{"compound": "bare bixbyite In2O3(111)", "system": "surface In atom (bonded to 5 O, and to Cl of the adsorbate; 0.8 Å below the adsorbate-free surface's top heavy atom; one of 2 alike) beside reacted SiHCl3 (split into Cl2HSi (on O) and Cl (on In)), coverage 0.56 per nm²", "method": "PBEsol ΔSCF on r2SCAN+rVV10 geometries", "remark": "its lab check passed, but had no case like this; its calibration, in a metal, may not carry over; other products may be lower", "core-level In 3d5/2 binding energy (from the vacuum level of the adsorbate-free surface, calibrated to one measured line) [eV]": 449.29}